LaPtGe (I41md), (110) surface, 4.6 Å film | r2SCAN (remark: doubtful: it includes the strain energy of another functional's geometry) | surface energy: 1.07 J/m2
tetragonal CrTaO₄(1 1 0) surface (I4₁md), 9.3 Å thick | PBEsol | surface energy: 1.32 J/m2
monoclinic CoNiB₂(0 0 1) surface (P2₁/m), 10.7 Å thick | PBEsol | surface energy: 2.59 J/m2
tetragonal Zr₂Fe(1 0 1) surface, 4.2 Å thick | PBEsol | surface energy: 1.87 J/m2
CaB6 (Pm-3m), (110) surface, 8.8 Å film | PBEsol | surface energy: 3.11 J/m2
4H-ZnS (P63mc), (10-10) surface, 16.7 Å film | PBEsol+D3 (remark: doubtful: it includes the strain energy of another functional's geometry) | surface energy: 0.92 J/m2
C40 NbSi₂(0001) surface (P6₂22), 6.6 Å thick | PET-OMat-S (machine-learned potential) | surface energy: 1.88 J/m2
monoclinic HfO₂(0 0 1) surface (P2₁/c), 7.9 Å thick | RPBE (remark: doubtful: it includes the strain energy of another functional's geometry) | surface energy: 1.06 J/m2
trigonal ordered MgSe₀.₂₅Te₀.₇₅(112̄0) surface (P3m1), 11.3 Å thick | LDA (remark: doubtful: it includes the strain energy of another functional's geometry) | surface energy: 0.43 J/m2
tetragonal TaAs(1 0 0) surface (I4₁md), 6.9 Å thick | LAK (remark: doubtful: it includes the strain energy of another functional's geometry) | surface energy: 2.13 J/m2
tetragonal PbSnTe₂(1 1 0) surface (P4/mmm), 9.5 Å thick | SevenNet-l3i5 (machine-learned potential) | surface energy: 0.20 J/m2
rhombohedral ordered Mg₀.₅Cd₀.₅Te(112̄0) surface (R3m), 6.9 Å thick | r2SCAN | surface energy: 0.35 J/m2
trigonal ordered Cd₀.₅Hg₀.₅S₀.₅Te₀.₅(112̄0) surface (P3m1), 6.6 Å thick | PET-MAD-S 1.6 (machine-learned potential) | surface energy: 0.19 J/m2
trigonal NiZnSn₂(112̄0) surface (P3̄m1), 6.2 Å thick | PET-OMat-S (machine-learned potential) | surface energy: 0.78 J/m2
tetragonal Ti₃CN₂(0 0 1) surface (I4/mmm), 19.1 Å thick | LDA (remark: doubtful: it includes the strain energy of another functional's geometry) | surface energy: 1.57 J/m2
orthorhombic Zr₂Ti₂VN₅(0 1 0) surface (Imm2), 4.4 Å thick | PET-OMat-S (machine-learned potential) | surface energy: 1.05 J/m2
orthorhombic CoFe(0 1 0) surface (Cmmm), 10.1 Å thick | PBE | surface energy: 2.25 J/m2
rock-salt CaO (Fm-3m), (110) surface, 10.2 Å film | rigid-ion Morse (force field) | surface energy: 1.47 J/m2; vs experimental value: CaO (Fm-3m): mean surface energy 1.31 J/m² (heat of solution)
orthorhombic HfZr₂N₃(0 1 0) surface (Pmmn), 4.6 Å thick | PBE | surface energy: 1.44 J/m2
In2PSb (R3m), (11-20) surface, 4.4 Å film | PBEsol | surface energy: 0.43 J/m2
tetragonal WMoN(1 1 0) surface (I4₁md), 7.5 Å thick | PBEsol | surface energy: 3.03 J/m2
tetragonal ThCo₂Si₂(1 0 0) surface (I4/mmm), 6.0 Å thick | rVV10 (remark: doubtful: it includes the strain energy of another functional's geometry) | surface energy: 1.98 J/m2
orthorhombic TiMnSi₂(1 0 0) surface (Pmn2₁), 7.5 Å thick | PBEsol | surface energy: 2.10 J/m2
cubic CoGe(0 0 1) surface, 7.0 Å thick | LDA | surface energy: 1.70 J/m2
orthorhombic WRuO₄(0 1 0) surface (Cmmm), 13.7 Å thick | PBEsol | surface energy: 1.21 J/m2
wurtzite InAs (P63mc), (10-10) surface, 3.7 Å film | PBEsol | surface energy: 0.43 J/m2; vs experimental value: InAs (F-43m): surface energy 0.43 J/m² (single crystal, (110) face, indentation)
tetragonal Ag₂CuIn(1 0 0) surface (I4̄m2), 4.0 Å thick | PET-OMAD-S (machine-learned potential) | surface energy: 1.05 J/m2
orthorhombic CoCu₃(1 1 0) surface (Pmmm), 8.1 Å thick | PET-OMat-S (machine-learned potential) | surface energy: 1.56 J/m2
orthorhombic ordered Ge₀.₅Si₀.₅O₂(1 0 0) surface (Cmmm), 12.3 Å thick | PBE | surface energy: 0.95 J/m2
B2 AuZn (Pm-3m), (110) surface, 11.2 Å film | MACE-MPA-0 (machine-learned potential) | surface energy: 0.64 J/m2
L12 Ni₃Fe(1 1 1) surface (Pm3̄m), 8.2 Å thick | PBE | surface energy: 1.99 J/m2
orthorhombic MoReS₂Te₂(1 1 0) surface (Imm2), 15.3 Å thick | PBE | surface energy: 0.41 J/m2